DFT results

| Crystal | Symmetry | Method | Remark | Result |
|---|---|---|---|---|
| trigonal ZrW2O8(0001) slab | P-3m1 | r²SCAN+rVV10 | - | surface formation energy 0.29 J m⁻² |
| NaLuTe2 | R-3m | r²SCAN+rVV10 | - | magnetic moment per atom 0.00 Bohr magnetons per atom |
| tetragonal La3MgAl2 | P4/mmm | r2SCAN meta-GGA | - | RMS Fermi velocity vF,rms 3.51 10⁵ m/s; plasma energy along the a direction 2.52 eV; plasma frequency along the b axis 2.52 eV; ωp (E ∥ c) 3.06 eV |
| Y6WO12 | R-3 | DD-RSH-CAM with spin-orbit coupling | - | offset of the lowest direct gap above the band gap calculated with DD-RSH-CAM 0.07 eV |
| rhombohedral Bi2CuFeO6 | R3 | r²SCAN+U | - | ΔEf -1.27 eV per atom |
| LiTl3O2 | C2/m | HSE06 hybrid DFT | - | computed band gap 1.17 eV |
| cubic Sc6Mg2O | Fm-3m | r2SCAN meta-GGA | - | rigidity modulus 44 GPa; tensile modulus 108 GPa |
| trigonal BaBi2O6 | P-31m | r2SCAN meta-GGA | no self-trapped carrier was found | electron self-trapping energy 0.00 eV; small electron polaron binding energy on a metal or metalloid site 0.00 eV |
| monoclinic Y3In5S12 | P2_1/m | r2SCAN meta-GGA | - | ρ 4.51 g/cc; ΔE vs. competing phases 11 meV/atom; cohesive energy per atom 4.36 eV per atom |
| orthorhombic Ti3ON | Imm2 | r2SCAN meta-GGA | - | ΔEf -1.94 eV per atom |
| tetragonal ZnIn2GeN4 | I-42m | r2SCAN meta-GGA | - | high-frequency dielectric constant ε∞ (r2SCAN) 7.04 |
| cubic Fe3Ni12Ge(111) slab | Im-3m | r2SCAN meta-GGA | - | r2SCAN energy change on adsorption of H2O without dissociation -0.52 eV |